Simulation summary

At the r2SCAN+rVV10 with HSE06 band edges level, the purple plague (111)/ML molybdenum ditelluride contact (remark: this method failed a lab check: a barrier's change between two contacts, against spectra) shows an electron barrier of 0.549 eV and a hole barrier of 0.826 eV.
According to r2SCAN+rVV10 with HSE06 band edges, the cubic trimolybdenum silicide (100)/rhombohedral barium hexafluorotitanate (011̄2) contact (remark: this method failed a lab check: a barrier's change between two metals on one substrate) has an electron barrier of 0.64 eV and a hole barrier of 6.00 eV.
According to r2SCAN+rVV10 with HSE06 band edges, ruthenium (0001)/barium oxide (001) has an electron barrier of 1.47 eV.
At the r2SCAN with HSE06 band edges level, the lanthanum/N-terminated diamond (100) contact (remark: this method failed its lab check) shows an electron barrier of 3.36 eV and a hole barrier of 1.93 eV.
At the r²SCAN level, Bi substituting for Si at the NiSi₂(001)/Si(001) interface (1.69×10¹⁴ per cm²) (remark: the Fermi level reaches a band edge; an idealized interface; this method failed its lab check) shows an electron barrier of -0.03 eV and a hole barrier of 0.81 eV.
According to r2SCAN+rVV10 with HSE06 band edges, the molybdenum (100)/ML phosphorene contact (remark: the sheet didn't stay whole; this method failed a lab check: a barrier's change between two contacts, against spectra) has an electron barrier of 0.836 eV and a hole barrier of 0.681 eV.
At the r2SCAN+rVV10 with HSE06 band edges level, the tetragonal niobium phosphide (103)/monoclinic lanthanum disilicate (100) contact (remark: this method failed a lab check: a barrier's change between two metals on one substrate) shows an electron barrier of 4.74 eV and a hole barrier of 2.21 eV.
According to r2SCAN with HSE06 band edges, the Ta₂AlC/gallium nitride (101̄0) contact (remark: this method failed its lab check) has an electron barrier of 0.35 eV and a hole barrier of 2.80 eV.
At the r2SCAN+rVV10 with HSE06 band edges level, the CsCl-type PrMg (100)/orthorhombic barium metaniobate (021) contact (remark: this method failed a lab check: a barrier's change between two metals on one substrate; 4f levels left out) shows an electron barrier of 0.24 eV and a hole barrier of 4.10 eV.
According to r2SCAN+rVV10 with HSE06 band edges, the monoclinic Pt₅Se₄ (001)/rhombohedral barium titanate (112̄0) contact (remark: this method failed a lab check: a barrier's change between two metals on one substrate) has an electron barrier of 1.15 eV and a hole barrier of 2.52 eV.
At the r2SCAN+rVV10 with HSE06 band edges level, the tetragonal pentamolybdenum trisilicide (100)/silica (001) [I4̄2d] contact (remark: this method failed a lab check: a barrier's change between two metals on one substrate) shows an electron barrier of 3.36 eV and a hole barrier of 4.47 eV.
According to r2SCAN with HSE06 band edges, the yttrium antimonide/InGaAs₂ (110) contact (remark: this method failed a lab check: a barrier's change between two contacts on one III–V crystal; this method failed a lab check: a barrier's change between two nitrides or other such compounds on Si or Ge) has an electron barrier of -0.17 eV and a hole barrier of 0.69 eV.
According to r2SCAN+rVV10 with HSE06 band edges, monolayer α-In2Se3 (octahedral In down) on PtTe2 (remark: this method failed a lab check: a barrier's change between two contacts, against spectra) has an electron barrier of -0.447 eV and a hole barrier of 1.985 eV.
According to r2SCAN+rVV10 with HSE06 band edges, the face-centered cubic gold (110)/cubic SiGe (110) contact (remark: this method failed a lab check: a barrier's change between two metals on one substrate) has an electron barrier of 0.76 eV and a hole barrier of 0.25 eV.
According to r2SCAN+rVV10 with HSE06 band edges, cobalt (0001)/magnesium fluoride (100) has an electron barrier of 2.97 eV.
At the r2SCAN+rVV10 with HSE06 band edges level, gold (001)/magnesium fluoride (100) shows an electron barrier of 3.18 eV.
At the r2SCAN+rVV10 with HSE06 band edges level, the orthorhombic palladium monosilicide (101)/orthorhombic antimony selenide (101) contact (remark: this method failed a lab check: a barrier's change between two metals on one substrate) shows an electron barrier of 0.40 eV and a hole barrier of 0.94 eV.
According to r2SCAN with HSE06 band edges, Ca on InGaP2(110) (remark: this method failed a lab check: a barrier's change between two contacts on one III–V crystal; this method failed a lab check: a barrier's change between two nitrides or other such compounds on Si or Ge) has an electron barrier of 0.79 eV and a hole barrier of 0.95 eV.
According to r2SCAN+rVV10 with HSE06 band edges, the scandium (0001)/ML tin monosulfide contact (remark: the sheet didn't stay whole; this method failed a lab check: a barrier's change between two contacts, against spectra) has an electron barrier of 0.942 eV and a hole barrier of 1.196 eV.
At the r2SCAN+rVV10 with HSE06 band edges level, Fm-3m TiC(100) on C2/m Lu2Si2O7(110) (remark: this method failed a lab check: a barrier's change between two metals on one substrate) shows an electron barrier of 3.04 eV and a hole barrier of 3.68 eV.
According to r2SCAN with HSE06 band edges, the ZrIr₃/InAlP₂ (110) contact (remark: this method failed its lab check) has an electron barrier of 0.88 eV and a hole barrier of 1.35 eV.
According to r2SCAN with HSE06 band edges, the ytterbium/gallium phosphide (100) contact (remark: this method failed a lab check: a barrier's change between two contacts on one III–V crystal; this method failed a lab check: a barrier's change between two nitrides or other such compounds on Si or Ge) has an electron barrier of 0.65 eV and a hole barrier of 1.59 eV.
According to r2SCAN with HSE06 band edges, the zirconium monosilicide/aluminum phosphide (110) contact (remark: this method failed a lab check: a barrier's change between two contacts on one III–V crystal; this method failed a lab check: a barrier's change between two nitrides or other such compounds on Si or Ge) has an electron barrier of 0.86 eV and a hole barrier of 1.40 eV.
At the r2SCAN with hybrid band edges level, amorphous Al0.5B0.5O0.91N0.39 on GaN (remark: a learned potential made the glass; this method failed a lab check: barrier for electrons) shows an electron barrier of 3.331 eV.
At the r2SCAN with HSE06 band edges level, ZrNi2Si2 on β-Ga2O3(100) (remark: this method failed its lab check) shows an electron barrier of 0.14 eV and a hole barrier of 4.04 eV.
At the r2SCAN+rVV10 with HSE06 band edges level, the cubic tantalum nitride (100)/chalcopyrite silver indium telluride (001) contact (remark: this method failed a lab check: a barrier's change between two metals on one substrate) shows an electron barrier of 0.74 eV and a hole barrier of 0.05 eV.
According to r2SCAN with HSE06 band edges, the YCu₅/cadmium telluride (001) contact (remark: this method failed its lab check) has an electron barrier of 0.22 eV and a hole barrier of 1.02 eV.
At the r2SCAN with HSE06 band edges level, the TaNi₂/cadmium sulfide (101̄0) contact (remark: this method failed its lab check) shows an electron barrier of 0.32 eV and a hole barrier of 1.84 eV.
At the r2SCAN with HSE06 band edges level, the TaPt₂/zinc oxide (0001̄) contact (remark: this method failed its lab check) shows an electron barrier of 0.18 eV and a hole barrier of 2.32 eV.
According to r2SCAN+rVV10 with HSE06 band edges, molybdenum (110)/lead fluoride (110) has an electron barrier of 2.09 eV.
According to r2SCAN with HSE06 band edges, PdSi on Si(111), with segregated Pt (remark: this method failed its lab check) has an electron barrier of 0.62 eV and a hole barrier of 0.50 eV.
At the r2SCAN with HSE06 band edges level, the TiPt₃/InAlAs₂ (110) contact (remark: this method failed its lab check) shows an electron barrier of 0.43 eV and a hole barrier of 0.93 eV.